Calculated properties

## tetragonal AlScLa₂O₆ (space group P4/mmm)
DFT (PBEsol) results
minimum optical phonon frequency ω_min at the Γ point (imaginary modes negative): -130.5 cm-1
one-third of the trace of the high-frequency dielectric tensor: 5.260

## ZnCdGaIn3O8 (space group R3m)
MACE-MPA-0 (machine-learned potential) results
minimum optical phonon frequency ω_min at the Γ point (imaginary modes negative): 78.78 cm-1

## orthorhombic Nb₅TaP₆ (space group Pmm2)
PET-OMAD-S (machine-learned potential) results
minimum optical phonon frequency ω_min at the Γ point (imaginary modes negative): 123.1 cm-1

## Ta5NbN6 (space group Imm2)
PET-OMat-S (machine-learned potential) results
minimum optical phonon frequency ω_min at the Γ point (imaginary modes negative): 150.4 cm-1